Simulation summary

r²SCAN+rVV10 predicts that the etch step (*O)2SiF2 + CHF3(g) → (*O)SiF3 + *OCHF2 (CHF3 breaking the Si-O back bond; once the site has reacted with 1 HF) on α-cristobalite SiO₂(101) surface with 4.9 single silanols/nm² (simulation cell of 1.63 nm²) has a highest occupied level of the slab (before the step, relative to vacuum) of -8.20 eV, a lowest unoccupied level of the slab (before the step, relative to vacuum) of -1.59 eV and a change in the cell's outward dipole (at the transition state, from the surface before the step) of 0.30 e Å. r²SCAN+rVV10 gives the etch step (*O)(*Si)(*SiH)SiH + HCl(g) → (*O)(*SiH)SiHCl + *SiH (HCl breaking the Si-Si back bond; O inserted in one of its back bonds) on Si(100)-(2×1):H with one H per dimer atom (simulation cell of 1.18 nm²) (remark: its k-points omit Γ, so the gap may be too wide) a highest occupied level of the slab (before the step, relative to vacuum) of -5.34 eV and a lowest unoccupied level of the slab (before the step, relative to vacuum) of -3.49 eV.